DFT results

Compound & Space group & Method & Unscreened plasma energy of free electrons [eV] & Least unscreened plasma energy over polarisations [eV] & Lowest plasmon [eV] & Sunlight absorbed by an opaque piece [%] & Daylight through a 10 nm film [%] & Width of hyperbolic range [eV] \\
\hline
Sr₂GaSbP & P2₁/m & r2SCAN+rVV10 & 2.19 & 0.71 & 12.48 & 67 & 50 & 0.36 \\